Within PBEsol ΔSCF on r²SCAN+rVV10 geometries, a surface Co atom (bonded to 9 Co, and to Ge of the adsorbate; level with the adsorbate-free surface's top heavy atom; one of 2 alike) beside reacted GeCl4 (split into Ge (on Co) and 4 × Cl (on Co)) on bare (0001)-oriented cobalt surface (surface coverage 1.19 nm⁻²) (remark: its lab check passed, but had no case like this; other products may be lower; about the mean of a spin-split line) is found to have a Co 2p3/2 BE shift from the substrate signal of -0.13 eV.